r²SCAN predicts that N6Ni6Pt12Ti13 in Pm-3m, cubic has a net magnetic moment μ of 0.04 Bohr magnetons per atom. r²SCAN+rVV10 predicts that Ge2ScZr in P2/c, monoclinic has a net magnetic moment μ of 0.00 Bohr magnetons per atom. r²SCAN predicts that Ag4MgNi3O8 in R-3m, rhombohedral (remark: the magnetic order is undecided) has a net magnetic moment μ of 0.00 Bohr magnetons per atom. HSE06+D3 predicts that Mg3RuI8 in P63mc has a net magnetic moment μ of 0.00 Bohr magnetons per atom. optB86b-vdW predicts that BClS in P321, trigonal has a net magnetic moment μ of 0.00 Bohr magnetons per atom. r²SCAN predicts that O30Ti7W6 in P3, trigonal (remark: the magnetic order is undecided) has a net magnetic moment μ of 0.04 Bohr magnetons per atom. r²SCAN gives O3SiYb in C2/c, monoclinic a net magnetic moment μ of 0.00 Bohr magnetons per atom. r²SCAN predicts that EuO19Ta7 in P321, trigonal (remark: the magnetic order is undecided) has a net magnetic moment μ of 0.22 Bohr magnetons per atom. r²SCAN predicts that Zr5W3Re4Si6 in Amm2 has a net magnetic moment μ of 0.00 Bohr magnetons per atom. HSE gives AuGe7V16O48 in P1 (remark: the magnetic order is undecided) a net magnetic moment μ of 0.01 Bohr magnetons per atom. r²SCAN+U+rVV10 predicts that CuMgO10Se3Te in P-1, triclinic has a net magnetic moment μ of 0.00 Bohr magnetons per atom. r²SCAN predicts that CaCo7Si3 in I4/mmm, tetragonal (remark: the magnetic order is undecided) has a net magnetic moment μ of 0.82 Bohr magnetons per atom. r²SCAN predicts that CdInN3Ni9Sn in P3m1, trigonal has a net magnetic moment μ of 0.00 Bohr magnetons per atom. HSE gives SrSO4 (strontium sulfate) in Cmcm, orthorhombic a net magnetic moment μ of 0.00 Bohr magnetons per atom. r²SCAN gives B2FeSc in Pnma, orthorhombic a net magnetic moment μ of 0.27 Bohr magnetons per atom. r²SCAN gives CoZn in P4/mmm, tetragonal a net magnetic moment μ of 0.69 Bohr magnetons per atom. r²SCAN+rVV10 predicts that Cd5Hg5S8Te2 in Pmc21, orthorhombic has a net magnetic moment μ of 0.00 Bohr magnetons per atom. r²SCAN+rVV10 predicts that NaSH in P4/nmm has a net magnetic moment μ of 0.00 Bohr magnetons per atom. HSE gives delafossite CuScO2 in R-3m a net magnetic moment μ of 0.00 Bohr magnetons per atom. r²SCAN gives GeLa3Se2 in Immm, orthorhombic a net magnetic moment μ of 0.00 Bohr magnetons per atom. r²SCAN+rVV10 gives As2Mo2Ta5 in I4/mmm, tetragonal a net magnetic moment μ of 0.00 Bohr magnetons per atom. r²SCAN+rVV10 gives AsCuSi2TeZr2 in P4/nmm, tetragonal a net magnetic moment μ of 0.00 Bohr magnetons per atom. HSEsol gives Fe15GdInO48Si15 in P1, triclinic a net magnetic moment μ of 0.04 Bohr magnetons per atom. r²SCAN gives wurtz-stannite Ag2CdGeS4 a net magnetic moment μ of 0.00 Bohr magnetons per atom. r²SCAN gives Ni2Ti3Zn in Fd-3m, cubic (remark: the magnetic order is undecided) a net magnetic moment μ of 0.14 Bohr magnetons per atom. r²SCAN+rVV10 predicts that Sc2SnTe in I41/amd, tetragonal has a net magnetic moment μ of 0.00 Bohr magnetons per atom. GGA-PBEsol gives CGe2Sc4 in I4/mmm, tetragonal a net magnetic moment μ of 0.00 Bohr magnetons per atom. r²SCAN+rVV10 gives Cs2H3ORb6 in R-3m, rhombohedral a net magnetic moment μ of 0.06 Bohr magnetons per atom. r²SCAN predicts that Al3V3O8 in R3m has a net magnetic moment μ of 0.00 Bohr magnetons per atom. r²SCAN gives Hf5O9S in P-1 a net magnetic moment μ of 0.00 Bohr magnetons per atom. r²SCAN gives Ca4LaPd3 in I4/mcm, tetragonal a net magnetic moment μ of 0.00 Bohr magnetons per atom. r²SCAN predicts that LiCr4N5 in P-1 has a net magnetic moment μ of 0.15 Bohr magnetons per atom.